rev-vdW-DF2 predicts that ZnSnSeTe (P-6m2) has an enthalpy of formation of -0.2 eV per atom. r2SCAN gives LiBiV4O12 (P-1) (at 10 GPa) a V/N of 11 Å^3/atom. PBEsol gives a sheet of TaWS4 (+1.5% biaxial strain in its plane) a mean nearest-neighbour distance of 2.424 Å, a thickness excluding van der Waals radii of 3.088 Å, a shortest bond length from S to its first coordination sphere of 2.417 Å and a distance from sulfur to the furthest atom in its first coordination sphere of 2.469 Å. PBE0@PBE gives rhombohedral Li8PbO6 (No. 148) (at p = 2.5 GPa) a calculated minimum direct band gap of 5.111 eV. PBEsol gives tetragonal KGdSn2O6 (No. 123) an enthalpy of formation of -2.2 eV per atom. PBEsol gives B6O (R-3m) (-0.8% uniaxial strain along [1-100]) a CBM effective mass of 0.33 m0. PBEsol gives Mn2NiAuSb2 (R3m) (at 6 GPa) a relative volume change of -4.921 %. GW (G0W0@PBE) predicts that tetragonal ordered Hf0.75Zr0.25O2 (No. 115) (+2.4% biaxial (001) strain at constant perpendicular cell length) has a calculated minimum direct band gap of 5.629 eV. Measurements on In0.4Ga0.6As (alloy, F-43m) find a band gap of 0.9 eV (polycrystal, direct, n-type, extrapolated to 0 K, optical absorption). HSE06+D3(BJ) predicts that rhombohedral ordered In0.4Ga0.6As (No. 160) has a calculated minimum direct band gap of 0.594 eV. PET-OMAD-S (machine-learned potential) gives tetragonal ordered ZnS0.5Se0.5 (No. 115) a relative energy vs. the P3m1 polymorph of -5.40 meV atom⁻¹. PBEsol predicts that tetragonal Pb2NbSnO6 (No. 123) has a cell parameter a of 4.077 Å, a c of 8.152 Å, a density of 8.850 g/cm^3 and a mean nearest-neighbour distance of 2.182 Å. PBEsol gives tetragonal CaMnBi2 (No. 119) (under uniaxial strain of +4.5% in the [100] direction) a total magnetic moment per atom of 0.0 μ_B/atom.